Simulation summary

PdPtNi$_6$ (P-6m2), ferromagnetically ordered by GGA-PBEsol -> unit-cell edge length a 5.084 angstrom, lattice parameter c 4.144 angstrom, density ρ 11.70 g/cm³, mean nearest-neighbour distance 2.491 angstrom